DFT results

* alpha-Al2O3, Y_{Al}–V_{O} center, spin state with total moment 1 μB for defect charge +3 and 0 μB for defect charge +2: DFT (r2SCAN) (remark: one charge would lose its carrier to a band; from an extrapolated curve; such values missed their lab check) relaxation energy (charge +3, from the geometry of charge +2) 1.09 eV, Huang Rhys factor (charge +3, from the geometry of charge +2) 18
* diamond cubic Si (Fd-3m), B on Si's site next to interstitial Si, net spin 0 μB at charge +1 and 1 μB at charge 0: hybrid DFT (HSE06) (remark: one charge is never the lowest (negative U); such values missed their lab check) relaxation energy (charge +1, from the geometry of charge 0) 0.72 eV, Huang Rhys factor (charge +1, from the geometry of charge 0) 25, effective phonon energy (charge +1, along the +1/0 configuration coordinate) 29 meV, effective phonon energy (charge 0, along the +1/0 configuration coordinate) 21 meV, emission width at 0 K (hole capture at charge 0) 0.16 eV